DFT results

At the r2SCAN meta-GGA level, tetragonal yttrium disilicide (+3% uniaxial strain along [100], other dimensions held) shows a nearest-neighbor distance averaged over all atoms of 2.608 Å, a shortest center-to-vertex distance in the Si coordination polyhedron of 2.366 Å and a longest center-to-vertex distance in the Si coordination polyhedron of 2.403 Å.
At the r2SCAN meta-GGA level, TaZr2 in No. 65 (on the lattice of TaNb2) shows a nearest-neighbor distance averaged over all atoms of 2.837 Å and a ⟨d⟩ from the Zr site to its 8 NNs of 2.870 Å.
At the r2SCAN meta-GGA level, In3Ga in Pm-3m (on the lattice of Mg3Ga) shows a nearest-neighbor distance averaged over all atoms of 3.044 Å and a ⟨d⟩ from the In site to its 12 NNs of 3.044 Å.
At the r2SCAN meta-GGA level, CuHgNaS4Sn in No. 82 (on the lattice of AgCuHgSnS4) shows a nearest-neighbor distance averaged over all atoms of 2.368 Å and a ⟨d⟩ from the Na site to its 4 NNs of 2.620 Å.
At the GGA-PBEsol level, AlAuCs2H6 in No. 8 (on the lattice of Cs2AuGaH6) shows a nearest-neighbor distance averaged over all atoms of 1.879 Å and a ⟨d⟩ from the Al site to its 4 NNs of 1.642 Å.
At the r2SCAN meta-GGA level, CoGaRe2 in No. 216 (on the lattice of Mn2CoGa) shows a nearest-neighbor distance averaged over all atoms of 2.552 Å and a ⟨d⟩ from the Re site to its 8 NNs of 2.552 Å.
At the r2SCAN meta-GGA level, HfMo3Nb2 in No. 65 (on the lattice of TaNb2Mo3) shows a nearest-neighbor distance averaged over all atoms of 2.736 Å and a ⟨d⟩ from the Hf site to its 8 NNs of 2.817 Å.
According to r2SCAN+D3(BJ), AuF4Rh in No. 65 (on the lattice of AgRhF4) has a nearest-neighbor distance averaged over all atoms of 2.042 Å and a ⟨d⟩ from the Au site to its 6 NNs of 2.395 Å.